Within PBEsol, AgInTe2 (I-42d, tetragonal) is found to have a VRH shear modulus G of 14.47 GPa, a Hill-averaged Young's modulus of 39.16 GPa, an elastic tensor component C11 of 56.28 GPa, an elastic tensor component C12 of 38.69 GPa, an elastic tensor component C13 of 38.77 GPa and an elastic tensor component C33 of 55.91 GPa.

Within PBE, Ga2Sc2P3N (I4/mmm, tetragonal) is found to have a calculated energy gap of 0.00 eV.

A tin dopant on an indium site (Sn_In) in ordered YSc0.5In0.5N2 (I-4m2, tetragonal) (1 in 4) was studied in mBJ, where its calculated largest energy gap near the Fermi level equals 1.623 eV and its calculated E_LUMO − E_HOMO equals 0.000 eV.

Within PET-OMat-S (machine-learned potential), CoSnO3 (R3c, rhombohedral) (remark: not the ground state) is found to have a mean atomic volume of 11.7 Å³ per atom.

A molybdenum dopant on an osmium site (Mo_Os) in orthorhombic OsB2 (Pmmn, orthorhombic) (1 in 8) was studied in r²SCAN, where its DOS near E_F (about ±0.4 eV) equals 0.182 states/eV per atom.

ordered W0.5Mo0.5STe (P-6m2, hexagonal) was studied in rev-vdW-DF2, where its cell length a equals 3.344 angstrom and its c-axis length equals 13.21 angstrom.

Within rev-vdW-DF2, the (010) surface plane of Rb2NiTe2 (Immm, orthorhombic) (8.2 Å film) (remark: doubtful: it includes the strain energy of another functional's geometry) is found to have a surface energy γ of 0.40 J m⁻².

Li4SrPb3N4 (I-42m) was studied in PBE, where its mean atomic volume equals 17.6 Å³ per atom.

A 2D form of WSSe (P-3m1, trigonal) (1 layer) was studied in PET-OMat-S+D3(BJ) (machine-learned potential), where its cleaving energy equals 0.55 J m⁻².

Within PBEsol, TiSi3O8 (Immm, orthorhombic) is found to have a mass density of 4.234 g cm⁻³, an average nearest-neighbor distance of 1.789 angstrom, a cell length a of 5.523 angstrom, a lattice parameter b of 6.025 angstrom, a c-axis length of 6.132 angstrom and an average distance from Ti to its 6 nearest neighbors of 1.915 angstrom.

Within r²SCAN, an oxygen dopant on a nitrogen site (O_N) (site 3 of 5) in Ga6N5P (P3m1, trigonal) (6.67% O) is found to have a cell length a of 3.304 angstrom, a c-axis length of 16.30 angstrom, a ⟨d_NN⟩ (dopant site, 4-fold coordination) of 2.068 angstrom and a ΔV/V (per-atom volumes) of 1.217 %.

The (010) surface of Y2Sc3N5 (Immm) (9.4 Å film) was studied in PBEsol, where its electron affinity χ equals 3.04 eV.